CaNi2Sb2 (C2/m, no. 12) was studied in DFT (r2SCAN), where its quadrupole coupling size (Ni) equals 8.37 MHz, its highest NQR line (Ni) equals 4.19 MHz, its field gradient Vzz (Sb) equals 23.7 ×10²¹ V/m², its field gradient's asymmetry (Sb) equals 0.03, its quadrupole coupling size (Sb) equals 311 MHz and its highest NQR line (Sb) equals 93.3 MHz.
Eu2AmTaO6 (P21/c, no. 14) was studied in DFT (r2SCAN), where its quadrupole coupling size (Ta) equals 354 MHz and its highest NQR line (Ta) equals 69.2 MHz.
Within DFT (r2SCAN), La2Pd4Sn3Bi (P-4m2, no. 115) is found to have a quadrupole coupling size (Bi) of 414 MHz and a highest NQR line (Bi) of 69.0 MHz.
Within DFT (r2SCAN), Sc2MgTiC (P4/mmm, no. 123) is found to have a quadrupole coupling size (Mg) of 2.18 MHz, a highest NQR line (Mg) of 0.641 MHz, a field gradient Vzz (Ti) of -13.7 ×10²¹ V/m², a field gradient's asymmetry (Ti) of 0.02, a quadrupole coupling size (Ti) of 81.9 MHz and a highest NQR line (Ti) of 17.5 MHz.
Sc2ZrNiAg2Al3 (Amm2, no. 38) was studied in DFT (r2SCAN), where its quadrupole coupling size (Zr) equals 5.50 MHz, its highest NQR line (Zr) equals 1.64 MHz, its field gradient Vzz (Ni) equals -2.31 ×10²¹ V/m², its field gradient's asymmetry (Ni) equals 0.26, its quadrupole coupling size (Ni) equals 9.06 MHz and its highest NQR line (Ni) equals 4.58 MHz.
Within r2SCAN+U, platinum cobaltate delafossite is found to have a quadrupole coupling size (O) of 3.01 MHz and a highest NQR line (O) of 0.902 MHz.
Within DFT (r2SCAN), Cu2Cr3AsS8 (R-3m, no. 166) is found to have a quadrupole coupling size (Cr) of 4.11 MHz, a highest NQR line (Cr) of 2.09 MHz, a field gradient Vzz (As) of -1.47 ×10²¹ V/m², a field gradient's asymmetry (As) of 0.00, a quadrupole coupling size (As) of 11.1 MHz and a highest NQR line (As) of 5.54 MHz.
Within r2SCAN+U, tavorite lithium iron hydroxyphosphate is found to have a quadrupole coupling size (H) of 0.245 MHz, a highest NQR line (H) of 0.188 MHz, a field gradient Vzz (P) of -0.88 ×10²¹ V/m² and a field gradient's asymmetry (P) of 0.49.